Computed values

r2SCAN molecular dynamics gives a recoiling Ga atom in GaP [F-43m] (bonded to 4 P, 144-atom cell at 0 K, kicked about 3° off [111], 3° from pointing at a bonded neighbour, on a line that passes 0.1 Å from the P atom 2.4 Å ahead, one trajectory after a recoil of 14.3 eV) an E_kin of the PKA at 6.63 fs of 12.80 eV, an E_kin of the PKA at 8.52 fs of 11.58 eV, an E_kin of the PKA at 12.66 fs of 7.68 eV, an E_kin of the PKA at 17.6 fs of 3.36 eV, an E_kin of the PKA at 25.84 fs of 1.04 eV and an E_kin of the PKA at 38.61 fs of 0.53 eV.
r2SCAN molecular dynamics gives the Si knock-on in Si2N2O (disilicon dinitride oxide) (sinoite structure, c < b < a, PKA bonded to 3 N and 1 O, 200-atom cell, 0 K, launched about 3° off one of its bond axes, towards that neighbour, 3° from the nearest bond direction, 97° from c, impact parameter 0.1 Å to the O atom 1.6 Å ahead, single trajectory at E_PKA = 32.6 eV) an E_kin of the PKA at 415.71 fs of 0.04 eV.
r2SCAN molecular dynamics predicts that the O knock-on in InGaZnO4 (IGZO) (layered, Ga/Zn-ordered structure, axes b < a < c, bonded to 2 Ga and 2 Zn, 182-atom cell at 0 K, kicked about 3° off the line of one of its bonds, towards that neighbour, 3° from pointing at a bonded neighbour, 82° from the c axis, on a line that passes 0.1 Å from the Ga atom 1.9 Å ahead, one trajectory after a recoil of 35.7 eV) (remark: may be off, as a trajectory didn't conserve energy well) has an E_kin of the PKA at 2.71 fs of 28.06 eV, an E_kin of the PKA at 3.82 fs of 16.27 eV, an E_kin of the PKA at 5.68 fs of 0.30 eV, an E_kin of the PKA at 8.64 fs of 13.91 eV, an E_kin of the PKA at 12.76 fs of 15.83 eV and an E_kin of the PKA at 18.51 fs of 12.61 eV.
r2SCAN molecular dynamics gives a recoiling O atom in HfO2 (monoclinic baddeleyite structure, axes a < b < c, β = 99°, bonded to 3 Hf, 192-atom cell at 0 K, kicked along [1 -0.98 0.34], 17° from pointing at a bonded neighbour, on a line that passes 0.6 Å from the Hf atom 2.0 Å ahead, one trajectory after a recoil of 42.8 eV) (remark: the pseudopotentials are a few % off in the closest collision) an E_kin of the PKA at 311.56 fs of 0.01 eV, an E_kin of the PKA at 469.05 fs of 0.01 eV and an E_kin of the PKA at 701.54 fs of 0.01 eV.